Computed values

Compound	Space group	Case	Functional	Calculated band gap E_g [eV]	observed
Bi2Se3	P-3m1, #164	-	HSE03	0.83	Bi2Se3 (tetradymite, R-3m): band gap 0.27 eV (298 K)
KAgZn3O4	Cm, #8	-	rev-vdW-DF2	0.30	-
Ir2RhP3I5Cl	Cm, #8	-	r2SCAN+rVV10	0.20	-
Hg4S3Se	Pmn21	-	hybrid DFT (HSE06)	0.37	-
BeCd2Te3	P3m1, #156	-	hybrid DFT (HSE06)	1.90	-
Al2Cu3Ge	R-3m, #166	-	r2SCAN+SOC	0.00	-
ordered In0.5Al0.5Sb	P-4m2, #115	+1.6% (001) biaxial strain, out-of-plane dimension fixed	MS0	0.62	-
AlGa2PAs2	I-4m2, #119	-	DFT (LDA)	1.17	-